formula, functional, remark, electronic contribution to the dielectric constant, relative permittivity ε_r (static)
amorphous Si64Al36 oxynitride with 55% N, r2SCAN+rVV10, a learned potential made the glass, 3.41, 7.99
amorphous silicon sodium boron oxide (Si0.47Na0.28B0.25O1.455), r2SCAN+rVV10, a learned potential made the glass, 2.20, 5.19